Tm8CoIn3 (P63mc) by r2SCAN meta-GGA → nearest-neighbour Tm–Co distance 2.66 Å, nearest-neighbour Tm–In distance 3.02 Å